Computed values

## Ni5Al3 (space group Cmmm, No. 65), randomly placed Al vacancies, 6.2 per 100 lattice sites, or 17% of the Al sites, begun with parallel moments
DFT (PBEsol) results
rough share of the projected density of states at the Fermi level (on Al): 3 %
rough share of the projected density of states at the Fermi level (on Ni): 97 %

## a-Ga-Zn-O (cation ratio Ga:Zn = 2:1), Ga atom (bonded to 4 O; 2.76 Å from the defect) at an O vacancy (charge 0; the missing O was bonded to 2 Ga and 1 Zn; nearest metals Zn at 1.3 Å, Ga at 1.6 Å, Ga at 2.8 Å, Ga at 3.2 Å and Ga at 3.5 Å)
r2SCAN meta-GGA results
remark: not checked against measurements; a learned potential made the glass; includes a lasting rearrangement of the glass; with the core hole its sign may differ
initial-state Ga 1s binding-energy shift (relative to its element's mean in the defect-free film): 0.23 eV
initial-state Ga 1s binding-energy shift (relative to the same atom without the defect): -0.09 eV

## short-circuited Ru/wz-AlN/Ru heterostructure with all layers (0001)-oriented, 8 cation planes thick, hcp Ru strained to fit the film, abrupt single-domain model, with 1 N added for each outermost cation at its top interface, polarized toward the top interface
RPBE on r²SCAN+rVV10 geometries results
remark: not checked against measurements
out-of-plane electric field in the film (negative if it opposes the polarization): 0.6 MV/cm

## RhH(PF3)4 adsorbed on Rh(111) precovered with 1.9 PF3 per nm², 1.57 nm² cell
RPBE//rev-vdW-DF2 results
remark: the same calculation in rev-vdW-DF2 missed its lab check on clean surfaces
adsorption energy (negative if bound): 1.05 eV

## fluorinated wurtzite ZnO(0001), with 5.6 bridging F per nm², recoil ejection of Zn from the surface, kick along the outward normal to the Zn atom, which has 3 Zn-O and 2 Zn-F bonds to the surface and lies 1.10 Å below the highest atom, 1.08 nm² cell at 0 K
r2SCAN meta-GGA results
remark: not checked against measurements
frozen-atom removal energy (to take neutral Zn far away with every atom frozen): 8.28 eV

## Gd-doped m-Hf0.25Zr0.75O2 (P21/c), 12.5 cat% Gd, with 3.12% compensating O vacancies, stress-free, one quasi-random Zr21Hf7Gd4O62 cell
r2SCAN meta-GGA results
remark: not checked against measurements; the polar phase is strongly distorted; a more distorted form of the stress-free polar phase is lower
energy relative to the polar Pca21 phase: -47.9 meV per formula unit

## Nb2N (space group P-31m, No. 162), vacancy-mediated titanium diffusion, on Nb's site, paired with a vacancy of Nb
optB86b-vdW on r²SCAN geometries results
remark: not checked against measurements; activation energies built on it missed their lab check
migration barrier (within the (001) plane): 3.06 eV
upper bound on the migration barrier (in all three dimensions): 3.49 eV
top of the highest hop in which the guest moves (above the lowest guest-vacancy pair): 2.69 eV

## monoclinic HfO2 (space group P21/c, No. 14), calcium substituting for hafnium neighboring niobium substituting for hafnium, charge -2, spin 1/2, about C1 symmetry, nucleus: O with 3 Hf at 2.08 to 2.28 Å and 1 Nb at 2.27 Å, 2.27 Å from the atom with the most spin
DD-PBE0 on HSE06 geometries results
remark: the sign means little, as η is near 1
quadrupole coupling eQVzz/h of ¹⁷O: -0.96 MHz

## a-Ga-Zn-O (cation ratio Ga:Zn = 5:1), O atom (neighbours Ga at 1.80 Å (which has 4 O), Ga at 1.81 Å (4 O); 3.35 Å from the defect) at an O vacancy (charge 0; the missing O was bonded to 3 Ga; nearest metals Ga at 1.5 Å, Ga at 1.7 Å, Ga at 2.4 Å, Ga at 3.1 Å and Ga at 3.4 Å)
r2SCAN meta-GGA results
remark: such values missed their lab check; a learned potential made the glass
quadrupole coupling C_Q of ¹⁷O: -4.64 MHz
field-gradient asymmetry η: 0.58

## bixbyite Y2O3, silicon substituting for yttrium neighboring a hydrogen interstitial, charge +2, C1 symmetry, local vibrational mode: the highest of 7, mainly a stretch of O-H
r2SCAN meta-GGA results
remark: rough, as the stretch pulls hard on its neighbours
harmonic wavenumber: 3299 cm-1
harmonic wavenumber (D in place of the defect's H): 2400 cm-1
harmonic wavenumber (¹⁸O in place of ¹⁶O at an O 0.99 Å from the defect's H): 3288 cm-1

## wurtzite AlN (space group P63mc, No. 186), yttrium substituting for aluminum neighboring a nitrogen vacancy, in its lowest form at each charge
r2SCAN meta-GGA results
remark: the spin is unsure; not checked against measurements
relaxation volume (charge -1, Fermi level at the valence band top): 11.5 Å³
relaxation volume (charge -1, Fermi level at the conduction band bottom): 4.7 Å³
slope of the formation energy with tensile biaxial strain in the (001) plane (charge -1, Fermi level at the valence band top): -361 meV/%
slope of the formation energy with tensile strain under uniaxial stress along [100] (charge -1, Fermi level at the valence band top, minimum over orientations): -155 meV/%
slope of the formation energy with tensile strain under uniaxial stress along [100] (charge -1, Fermi level at the valence band top, maximum over orientations): -116 meV/%

## ZrN (space group Fm-3m, No. 225), B trapped at a vacancy of N
r2SCAN meta-GGA results
remark: not checked against measurements
log10 of the vacancies per host atom needed to trap half of the B (100 °C): -63.3
log10 of the vacancies per host atom needed to trap half of the B (400 °C): -34.8
log10 of the vacancies per host atom needed to trap half of the B (800 °C): -21.6

## InGaZnO4 (space group P2/m), Li on Zn's site next to interstitial F, Ga and Zn ordered in rows, charge -1, spin 1/2, about C1 symmetry, nucleus: O with 1 Ga at 1.86 Å and 2 Zn at 1.98 to 2.03 Å, 2.31 Å from the atom with the most spin
HSE06 hybrid DFT results
net p spin on the atom (in its PAW sphere): 0.192 electrons

## Ir (space group Fm-3m, No. 225), dissolved Sc
optB86b-vdW on r²SCAN geometries results
remark: the same calculation in r2SCAN missed its lab check on differences between solutes
equilibrium activation energy of diffusion by vacancies, from its most stable site: 4.24 eV

## a-In-Zn-O (cation ratio In:Zn = 1:5), O atom (bonded to 4 Zn; 2.27 Å from the defect) at interstitial H (charge +1; as a hydroxyl; nearest metals Zn at 2.4 Å, Zn at 2.4 Å, Zn at 2.6 Å, Zn at 2.6 Å and In at 2.7 Å)
LAK on r²SCAN geometries results
remark: such values missed their lab check; a learned potential made the glass
quadrupole coupling C_Q of ¹⁷O: 2.20 MHz

## In_Si defect 5.0 Å beneath the Ni/Si-terminated (010) surface of NiSi, axes b < a < c
r²SCAN+rVV10 on rescaled rev-vdW-DF2 geometries results
remark: the same calculation in rev-vdW-DF2 missed its lab check on pure metals
substitution energy (In taken from gaseous InH3 minus 3/2 H2, Si returned to solid Si): -0.64 eV